{"compound": "cubic platinum dialuminide", "space_group": "#225", "system": "vanadium diffusion by exchange with a vacancy, Al-site substitutional–vacancy pair, vacancy also on the Al site", "method": "r²SCAN", "Bader charge of V (at the transition state) [e]": 1.13, "magnetic moment of V (at the transition state) [μB]": 2.07, "relaxation volume (at the transition state) [Å³]": -2.3, "shortest V-Pt distance (at the transition state) [Å]": 2.55, "shortest V-Al distance (at the transition state) [Å]": 2.90}
{"compound": "hexagonal Ti2AlN", "space_group": "#194", "system": "vanadium diffusion by exchange with a vacancy, Al-site substitutional–vacancy pair, vacancy also on the Al site", "method": "r²SCAN", "Bader charge of V (in the lowest state) [e]": -0.41, "magnetic moment of V (in the lowest state) [μB]": 1.85, "relaxation volume (in the lowest state) [Å³]": 0.1, "shortest V-Ti distance (in the lowest state) [Å]": 2.82, "shortest V-Al distance (in the lowest state) [Å]": 2.93}
{"compound": "V single atom on defective free-standing 1H-WSe2 monolayer with a four-atom vacancy (1 W + 3 neighbouring Se) cut from the upper side", "system": "landing site when arriving from above", "method": "r²SCAN+rVV10", "Bader charge of V [e]": 1.11, "Hirshfeld moment of V [μB]": 0.93, "net spin moment [μB]": 1, "shortest V-Se distance [Å]": 2.39, "shortest V-W distance [Å]": 2.92}
{"compound": "TiSi", "space_group": "Pnma", "system": "V migration by the vacancy mechanism, on Ti's site, paired with a vacancy of Ti, axes b < c < a", "method": "r²SCAN", "Bader charge of V (at the transition state) [e]": 0.74, "magnetic moment of V (at the transition state) [μB]": 1.56, "relaxation volume (at the transition state) [Å³]": 4.7, "shortest V-Si distance (at the transition state) [Å]": 2.32, "shortest V-Ti distance (at the transition state) [Å]": 2.61}
{"compound": "one V atom on free-standing monolayer GaSe with one Se vacancy in the upper face", "system": "where it lands from below", "method": "r²SCAN+rVV10", "Bader charge of V [e]": 1.15, "Hirshfeld moment of V [μB]": 2.74, "net spin moment [μB]": 3, "shortest V-Se distance [Å]": 2.45, "shortest V-Ga distance [Å]": 2.73}